Computed values

Formula; Space group; System; Functional; Remark; Result
monoclinic InGaZnO₄ (indium gallium zinc oxide); P2/m, No. 10; Al–vacancy complex (AlZn–VZn), Ga and Zn ordered in rows, charge 0, spin 1/2, about C1 symmetry, nucleus: O with 3 In at 2.10 Å, 3.1 Å from the atom with the most spin; DD-PBE0 on HSE06 geometries; this charge is never the stable one; "isotropic hyperfine parameter a for ¹⁷O -7.82 MHz; anisotropic part b of the ¹⁷O hyperfine interaction (A∥ = a_iso + 2b) -5.39 MHz; eQV_zz/h at the ¹⁷O nucleus 3.36 MHz; Voronoi atomic spin population ρ 0.030 electrons"
β-trisilicon tetranitride; -; N-site P (PN), charge +1, spin 1/2, on the N site with 3 Si at a mean 1.73 Å, about C3h symmetry, nucleus: N with 3 Si at 1.73 Å, 5.77 Å from the atom with the most spin, mean of 2 alike; DD-PBE0 on HSE06 geometries; this charge is never the stable one; "isotropic part of the nitrogen-14 hyperfine tensor 0.51 MHz; nitrogen-14 anisotropic hyperfine parameter (A∥ − a)/2 0.33 MHz; ¹⁴N quadrupole coupling constant e²qQ/h -2.22 MHz; Voronoi atomic spin population ρ 0.005 electrons"
decomposition of adsorbed SiBr₂(CH₃)₂ to adsorbed SiBr₂CH₃ and adsorbed CH₃ on the Mo(110) surface; -; -; r2SCAN+rVV10//rev-vdW-DF2; "the same calculation in rev-vdW-DF2 missed its lab check; the path may rise further; only an estimate, as no saddle converged; further bonds break past the saddle"; "E_a from the adsorbed reactant 0.14 eV; TS energy vs. gas-phase reactant -0.92 eV"
(0001)-oriented α-Al₂O₃ with a hydroxylated surface (15.3 bridging OH sites/nm²); -; "band of the O-H stretch of OH bonded to two Al (the higher in wavenumber of 2 such; 3 modes per cell) at the reacting site before the step O-H* + MoCl5 → O-MoCl4* + HCl, 1.4 nm² supercell"; DFT (PBEsol); -; mean internuclear distance r of the bonds taking part in the stretch 0.968 Å
rutile TiO₂ codoped with 1 Ca_Ti and 2 F_O per 8 f.u.; -; lowest in energy of the configurations sampled, zero-stress P1 structure, undistorted rutile axes a ≤ b, monodomain at 0 K with strain held fixed; r2SCAN+rVV10 with PBEsol's Born charges and ε∞; "this method missed its lab check; undoped rutile TiO2 comes out much too soft"; "smallest eigenvalue of the static dielectric tensor 57.5; middle eigenvalue of ε_static 72.7; largest principal static dielectric constant 76.0"
gas-phase dissociative ionization e⁻ + AlH(SMe) → AlH + SMe⁺ + 2 e⁻; -; -; r2SCAN-D4//ωB97X-D3(BJ); not checked against measurements; thermochemical threshold E_th(0 K) 11.74 eV
gaseous RhCp(PF3); -; name: (cyclopentadienyl)(trifluorophosphine)rhodium; ωB97M-V//ωB97X-D3(BJ); a ground state's spin is unsure; "energy of the relaxed cation relative to the cation at the neutral geometry -0.38 eV; ΔE_relax (anion, neutral geometry → anion geometry) -0.48 eV"
SiMe3(OEt) adsorbed on amorphous SiO2 with 2.1 OSiMe3 and 2.1 OH per nm²; -; molecular adsorption, coverage 0.69 nm⁻²; HSE06-D3//r2SCAN+rVV10; "not checked against measurements; one small patch, and a learned potential made the glass; the surface is metastable, as it has a lower form"; electronic adsorption energy ΔE_ads, exothermic negative -1.12 eV
Σ3 [11̄0] (772̄)/(1 1 10) asymmetrical tilt grain boundary in bcc tungsten; -; -; DFT (PBEsol); not checked against measurements; ideal work of separation 6.21 J m⁻²
amorphous oxide with a metal composition of In:Ga:Zn = 4:1:1; -; "In atom (bonded to 5 O and 1 H; to 6 O without the defect; 1.81 Å from the defect) at interstitial H (charge -1; as H on metal; nearest metals Zn at 1.8 Å, In at 1.8 Å, In at 2.8 Å, Ga at 2.9 Å and In at 3.0 Å)"; LAK on r2SCAN geometries; "such values missed their lab check, which had only other elements; a learned potential made the glass; usually not the lowest form at this charge"; ¹¹⁵In NMR quadrupolar coupling parameter C_Q 235 MHz
B2 ruthenium monoaluminide; -; Al vacancy (VAl); DFT (PBEsol); not checked against measurements; "hydrostatic strain-induced shift in formation energy at ΔV/V = -1.5% -130 meV; hydrostatic strain-induced shift in formation energy at ΔV/V = +1.5% 120 meV; formation energy shift under -2% in-plane biaxial strain on (001) -228 meV; formation energy shift under +2% in-plane biaxial strain on (001) 107 meV; ΔE_f at -1% strain under uniaxial stress along [100] -36 meV; ΔE_f at +1% strain under uniaxial stress along [100] 24 meV"
4H-SiC(0001), with one H on each top Si atom, after adsorbing 2.0 O per nm²; -; 0.98 nm² cell; r2SCAN+rVV10; "a rebuilt layer, which a real surface needn't reach; on the hexagonally stacked one of this polytype's two terraces"; "mean net atomic charge (Bader) before modification, surface Si that gains 1 added O neighbors 2.87 e; post-modification mean Bader charge of surface Si bound to 1 added O 3.03 e; mean interatomic distance, prior to modification, along the Si–C back bonds that stay intact, for surface Si binding 1 added O 1.879 Å; mean interatomic distance along intact Si–C back bonds in the modified surface, for surface Si binding 1 added O 1.871 Å"